First-principles data

AsNiSb(1 1 0) surface (Pmn2_1, #31), d_slab = 8.9 Å by WC (remark: doubtful: it includes the strain energy of another functional's geometry) → surface energy γ 0.71 J m-2
CuCoS2 (R-3m), (11-20) surface, 8.3 Å film by MACE-MPA-0 (machine-learned potential) → surface energy γ 0.69 J m-2
GeMgMn(1 0 0) surface (P4/nmm, #129), d_slab = 7.7 Å by r²SCAN+rVV10 (remark: doubtful: it includes the strain energy of another functional's geometry) → surface energy γ 1.44 J m-2
CuNi2(1 0 0) surface (C2/c, #15), d_slab = 9.5 Å by GGA-PBEsol → surface energy γ 2.53 J m-2
CaIn2Ni(0 0 1) surface (Cmcm, #63), d_slab = 3.8 Å by r²SCAN → surface energy γ 1.15 J m-2
Hf5NbRu4(1 1 0) surface (P4/mmm, #123), d_slab = 9.1 Å by r²SCAN+rVV10 → surface energy γ 2.63 J m-2
Sb2SnZn2(1 0 0) surface (I4cm, #108), d_slab = 16.6 Å by HSE06 (remark: doubtful: it includes the strain energy of another functional's geometry) → surface energy γ 0.33 J m-2
O4RuZn(0 0 1) surface (P2/c, #13), d_slab = 5.0 Å by r²SCAN → surface energy γ 0.86 J m-2
YLuO3 (R-3), (0001) surface, 9.9 Å film by HISS (remark: doubtful: it includes the strain energy of another functional's geometry) → surface energy γ 1.63 J m-2
AsBaPt2Sb(1 0 0) surface (P2_1/m, #11), d_slab = 9.4 Å by PET-OMAD-S (machine-learned potential) → surface energy γ 0.65 J m-2
ordered Ga0.6Al0.4P(1 0 0) surface (Imm2, #44), d_slab = 7.7 Å by PBEsol+D3(BJ) → surface energy γ 1.20 J m-2
Ti3Cu2 (I4/mmm), (110) surface, 4.3 Å film by GGA-PBEsol → surface energy γ 1.87 J m-2
AgAs3Ge2(0 1 0) surface (Cc, #9), d_slab = 18.3 Å by GGA-PBEsol → surface energy γ 0.58 J m-2
AlLa2Mg(1 1 0) surface (Fm-3m, #225), d_slab = 8.1 Å by r²SCAN+SOC → surface energy γ 0.89 J m-2
Cd2Th(10-11) surface (P6/mmm, #191), d_slab = 8.0 Å by r²SCAN → surface energy γ 0.98 J m-2
AlPd3Sc2(10-10) surface (P-3m1, #164), d_slab = 7.8 Å by GGA-PBEsol → surface energy γ 1.59 J m-2
Mg4Rh5Sc(1 1 0) surface (P4/mmm, #123), d_slab = 4.4 Å by r²SCAN+SOC (remark: doubtful: it includes the strain energy of another functional's geometry) → surface energy γ 1.66 J m-2
Pb3SnSSe3 (Cm), (010) surface, 8.5 Å film by r²SCAN → surface energy γ 0.24 J m-2
GaLa6Sb2(10-10) surface (P-62m, #189), d_slab = 22.1 Å by HSE06 (remark: doubtful: it includes the strain energy of another functional's geometry) → surface energy γ 0.75 J m-2
B3TaTi(0 0 1) surface (Cmcm, #63), d_slab = 6.1 Å by GGA-PBEsol → surface energy γ 4.09 J m-2
BaSbTl(10-10) surface (P6_3mc, #186), d_slab = 12.6 Å by HISS (remark: doubtful: it includes the strain energy of another functional's geometry) → surface energy γ 0.67 J m-2
Ag2SbS3 (Imm2), (100) surface, 9.2 Å film by r²SCAN (remark: doubtful: the cells may differ in a second way, such as a distortion that only some of them made, so their differences needn't come from the stated change) → surface energy γ 0.18 J m-2
calcium metagermanate(0 0 1) surface (C2/c, #15), d_slab = 5.4 Å by MS0 (remark: doubtful: it includes the strain energy of another functional's geometry) → surface energy γ 0.87 J m-2
Nb2Rh2InSb (I-42d), (110) surface, 4.3 Å film by WC (remark: doubtful: it includes the strain energy of another functional's geometry) → surface energy γ 1.89 J m-2
Ag2O2Pd(0 1 0) surface (Immm, #71), d_slab = 6.7 Å by GGA-PBEsol → surface energy γ 0.90 J m-2
MgNb2Ir3 (P4/mmm), (110) surface, 4.1 Å film by GGA-PBEsol → surface energy γ 2.32 J m-2
magnesium fluoride(0 1 0) surface (Pbcn, #60), d_slab = 11.1 Å by LDA (remark: doubtful: it includes the strain energy of another functional's geometry) → surface energy γ 0.96 J m-2
AgCuIn8Ni2(1 1 0) surface (P422, #89), d_slab = 9.3 Å by r²SCAN+rVV10 → surface energy γ 0.84 J m-2
HLaS2(1 0 0) surface (P2_1/m, #11), d_slab = 15.6 Å by HSE06 (remark: doubtful: it includes the strain energy of another functional's geometry) → surface energy γ 0.48 J m-2
Co9NbTa2(0001) surface (R-3m, #166), d_slab = 12.3 Å by r²SCAN → surface energy γ 2.34 J m-2
AlCoLa2O6(11-20) surface (R-3, #148), d_slab = 10.7 Å by r²SCAN → surface energy γ 1.55 J m-2
silver trifluoride(1 0 0) surface (Pnma, #62), d_slab = 8.6 Å by r²SCAN (remark: doubtful: it includes the strain energy of another functional's geometry) → surface energy γ 0.42 J m-2